Task: estimate the HSE06 result for the (001) surface of Ge3Te4 in C2/m (12.4 Å film).
Answer: WF 5.0 eV

Task: estimate the SG4 result for a (101) film of Th2Ge (about 12 Å thick, with Sn for the outermost Ge).
Answer: WF 3.3 eV

Task: estimate the rMS-RPBEl result for the (010) surface of HfNb2B4 in Immm (8.3 Å film).
Answer: WF 4.2 eV

Task: estimate the r²SCAN+SOC result for a (10-10)-oriented surface of Au3CuPd2Sn6 in P-3m1 (10.9 Å film).
Answer: WF 4.4 eV